Calculated properties

Crystal; Space group; Case; Method; Remark; Result
rhombohedral yttrium scandium arsenide Y5Sc3As8; R-3m, no. 166; -; PBEsol; -; volume 22 Å3/atom
orthorhombic GaAl4PAs4; Imm2, no. 44; (1 0 0) slab, film 4.0 angstroms in thickness; PBEsol; -; electron affinity χ 3.8 eV
RaFAt; P4/nmm; (101) surface, 8.3 Å film; r2SCAN; -; calculated direct band gap 3.169 eV
tetragonal cadmium gallate; P-42m, no. 111; Si on the Ga site, 1-in-8 replacement; r2SCAN; doubtful; ΔE_sub -2.0 eV
orthorhombic palladium boride Pd2B; Pnnm, no. 58; (0 0 1) slab, film 7.8 angstroms in thickness; HSE06; -; calculated E_g 0.0 eV
nickel; -; substitutional Re dopant, 1-in-27 replacement; PBEsol+DMFT; -; "max. long-lived d moment (PM state) 0.320 Bohr magnetons; maximum short-time (τ = 0) d-shell moment 1.042 Bohr magnetons"
monoclinic CsRb3Cd2Pb2 intermetallic; Pm, no. 6; -; PBEsol; -; calculated E_g 0.2 eV
AuAsO4; C2/c; -; N12; doubtful: it relaxed to a cell whose proportions differ from the given one's by over 8%; volume 16 Å3/atom
monoclinic TiIn7As5Sb3; Cm, no. 8; mid pair; PBEsol; doubtful: the cells may differ in a second way, such as a distortion that only some of them made, so their differences needn't come from the stated change; defect pairing energy (negative when pairing is favourable) 0.215 eV
SrLa2 intermetallic; -; (110) film, thickness of about 8 Å, with substitution of the outermost Sr by Eu; PBEsol; -; total magnetic moment per atom 1.7 Bohr magnetons per atom
alpha-MoB2; P6/mmm; Sb substituting for Mo, 1 in 18; HISS; -; electronic density of states near the Fermi level (within about 0.4 eV) 0.367 states/eV per atom
tetragonal RhPt2Zn intermetallic; I4/mmm, no. 139; -; r2SCAN; -; volume 14 Å3/atom